Calculated properties

We ran PBEsol on Heusler ScPd2Al (Fm-3m) and found that its electron-phonon resistivity at 300 K is 21.0 μΩ cm.
When CsScPd5Te2 (P4/mmm, #123) is calculated with r2SCAN, the electron-phonon resistivity at 300 K is 60.7 μΩ cm.